First-principles data

HSE06 run on 4H-ZnSe in P63mc, started as P63mc (form 2) (remark: doubtful: it includes the strain energy of another functional's geometry) finished: ΔE relative to P63mc (form 1) = 1.18 meV atom⁻¹
PBEsol+D3 run on ZnTe in F4̄3m finished: ΔE relative to P63mc (form 1) = -2.49 meV atom⁻¹